Computed values

| formula | system | functional | proportion of the band due to the named motion [%] |
|---|---|---|---|
| hydroxylated α-cristobalite SiO₂(101) (single silanols, 4.9 OH/nm²) | band of the bend of CH bonded to two C and Hf (mixed with the C-C stretch of CH bonded to two C and Hf; the 3rd highest in wavenumber of 6 such; 4 modes per cell) at the reacting site before the step O-Hf(C5H5)2Cl* + H2O → O-Hf(C5H5)2(OH)* + HCl (earlier: HfCp2Cl2 binds at O-H and loses Cl as HCl), cell area 1.6 nm² | r2SCAN+rVV10 | 80 |